Simulation summary

1. the gas-phase reaction ZrH(OMe)3 → Zr(OMe)3 + H: r2SCAN-D4//PBE0-D3(BJ) (remark: not checked against measurements) bond dissociation enthalpy at 298 K 300.1 kJ/mol
2. the gas-phase reaction B(NH2)3 → B(NH2)2 + NH2: ωB97M(2)//PBE0-D3(BJ) (remark: not checked against measurements) bond dissociation enthalpy at 298 K 524.6 kJ/mol
3. gas-phase reaction AsMe2(OSiMe3) → AsMe2 + OSiMe3: PBE0-D3(BJ) (remark: not checked against measurements) bond dissociation enthalpy at 298 K 350.1 kJ/mol, reaction entropy at 298 K and 1 bar 174 J/(mol K)
4. gas-phase reaction MnI3 → MnI2 + I: ωB97M-V//PBE0-D3(BJ) (remark: spin-contaminated) bond dissociation enthalpy at 298 K 70.4 kJ/mol, Gibbs energy of reaction at 298 K and 1 bar 40 kJ/mol, Gibbs energy of reaction at 500 K and 1 bar 18 kJ/mol, Gibbs energy of reaction at 700 K and 1 bar -4 kJ/mol